First-principles data

When an O atom (bonded to 3 Ga and 1 Zn at 1.81 to 2.21 Å) in low-density amorphous InGaZnO4 (4.75 g/cm³) (defect-free quenched configuration #7) is calculated with LAK on r2SCAN geometries (remark: such values missed their lab check; a learned potential made the glass), the ¹⁷O quadrupole coupling constant (C_Q) is -2.84 MHz.